When a Mo<sub>i</sub> center in c-Si (charge +1, spin 1/2, about C3v symmetry, nucleus: Si with 4 Si at 2.34 to 2.39 Å and 1 Mo at 2.49 Å, 2.49 Å from the atom with the most spin) is calculated with DD-PBE0 on HSE06 geometries (remark: sensitive to the k-mesh), the net spin on the atom (in its Voronoi cell) is 0.014 electrons. We ran r²SCAN-D4/SMD//B3LYP-D4 on the aqueous cleavage of the Si-Si bond of SiH3-SiH3 (a cluster model of silicon) by OH⁻ with N(CH3)4⁺ (explicit solvation by 3 extra waters, 1 molar etchant in preassociated form, associative channel) (remark: this method missed its lab check) and found that its Gibbs energy of the product complex relative to the separated reactants (25 °C) is -73.7 kJ/mol.